According to r²SCAN+rVV10, W(110) on SiO2(0001) (quartz structure) has an interfacial distance of 3.26 Å.
According to r2SCAN, Gd4Cu2O (space group I4/mmm) has an atomic volume of 22.2 Å³ per atom.
At the r²SCAN+rVV10 with HSE06 band edges level, Fm-3m Pt(111) on P41212 TeO2(101) (remark: this method failed a lab check: a barrier's change between two metals on one substrate) shows an n-type Schottky barrier height of 1.99 eV and a p-type Schottky barrier height of 2.14 eV.
According to r²SCAN+rVV10, a W (110) coating on SrHfO3 (001) (remark: this method failed a lab check: a work of adhesion's change between two substrates) has an ideal work of separation of 1.90 J m⁻², a work of adhesion (lesser of the work of separation and twice the metal surface energy) of 1.90 J m⁻² and a contact angle (CA) of 121 degrees.
At the r²SCAN+rVV10 level, a Pt (001) coating on LaInO3 (001) shows an interfacial distance of 1.96 Å.
At the r²SCAN with HSE06 band edges level, the amorphous HfO2/Y3Au interface (remark: a learned potential made the glass; doubtful) shows a p-type Schottky barrier height of 4.64 eV.
At the r²SCAN+rVV10 with HSE06 band edges level, P63/mmc MnAs(10-10) on Pm-3m SrTiO3(110) (remark: this method failed a lab check: a barrier's change between two metals on one substrate) shows an n-type Schottky barrier height of 0.132 eV and a p-type Schottky barrier height of 3.20 eV.
At the r²SCAN+rVV10 level, a film of Pt (100) (Fm-3m) on NaYS2 (10-14) (R-3m) (remark: this method failed a lab check: work of separation) shows an ideal work of separation of 1.82 J m⁻².